Within rev-vdW-DF2, a neutral Te vacancy (site 3 of 5) in Sc$_{2}$AuGaTe$_{5}$ (P3m1) (36-atom cell, from the pure elements) is found to have a formation energy of 1.61 eV. Within DFT (PBE), Ga$_{2}$Al$_{2}$PN$_{3}$ (Fmm2) is found to have a highest zone-centre vibration of the computed cell of 623.6 cm⁻¹ and an energy of mixing from GaAlP2 and GaAlN2 in the P-4m2 structure of 174.1 meV/atom. Ga4N2PAs (P3m1) was studied in DFT (PBE), where its density of states within about 0.4 eV of the Fermi level equals 0.088 states/eV per atom. The (110) face of CsRbSnBr$_{6}$ (F-43m) (3.9 Å film) was studied in PBE+D3(BJ) (remark: doubtful: it includes the strain energy of another functional's geometry), where its surface energy equals 0.21 J/m².